DFT results

Task: estimate the DFT-PBEsol result for orthorhombic Hf3BN2 (Immm).
Answer: density of states within about 0.2 eV of the Fermi level 0.236 states/eV per atom, shear modulus (Hill average) 179.3 GPa, Young's modulus (Hill average) 434.0 GPa, Poisson's ratio (Hill average) 0.210, longitudinal speed of sound in a polycrystal 6.087 km/s and transverse speed of sound in a polycrystal 3.688 km/s

Task: estimate the DFT-HSE06 result for tetragonal AlCo2Ti (P4/mmm).
Answer: density of states within about 0.2 eV of the Fermi level 0.455 states/eV per atom and mean Fermi velocity 3.961 10⁵ m/s

Q: What does HISS give for rhombohedral Pt2PdMg4 (R-3m)?
A: The density of states within about 0.2 eV of the Fermi level is 0.262 states/eV per atom.

Task: estimate the DFT (LDA) result for tetragonal Mo5Ti3 (P4/mmm) (biaxially strained by +2.4% in the (110) plane, cell otherwise fixed).
Answer: density of states within about 0.2 eV of the Fermi level 1.155 states/eV per atom

Q: What does TM give for Nb3Co2NiSi3 (P3m1)?
A: The density of states within about 0.2 eV of the Fermi level is 0.436 states/eV per atom.

Q: What does HISS give for VB4 (Immm) (on the lattice of NbB4)?
A: The density of states within about 0.2 eV of the Fermi level is 0.272 states/eV per atom.

Task: estimate the vdW-DF-cx result for tetragonal Zn2Os2LaC (P4/mmm).
Answer: density of states within about 0.2 eV of the Fermi level 0.535 states/eV per atom, shear modulus (Hill average) 102.8 GPa, Young's modulus (Hill average) 260.1 GPa, elastic constant C11 416.5 GPa, elastic constant C12 105.0 GPa and elastic constant C13 94.86 GPa

Task: estimate the DFT (LDA) result for orthorhombic Al3Zr2 (Fdd2) (biaxially strained by -3% in the (001) plane, cell otherwise fixed).
Answer: density of states within about 0.2 eV of the Fermi level 0.558 states/eV per atom

Task: estimate the DFT-r2SCAN result for monoclinic ordered PtGe0.4Si0.6 (P2/m) (at p = 4.5 GPa).
Answer: density of states within about 0.2 eV of the Fermi level 0.344 states/eV per atom

Q: What does DFT (LDA) give for orthorhombic ZnCu3Ca4 (Pmm2)?
A: The density of states within about 0.2 eV of the Fermi level is 0.614 states/eV per atom.

Q: What does DFT-PBEsol give for monoclinic SbTeSe3 (P2_1/m) (at p = 4.5 GPa)?
A: The density of states within about 0.2 eV of the Fermi level is 0.218 states/eV per atom.

Q: What does DFT (LDA) give for monoclinic NbVCN (C2/m)?
A: The density of states within about 0.2 eV of the Fermi level is 0.393 states/eV per atom.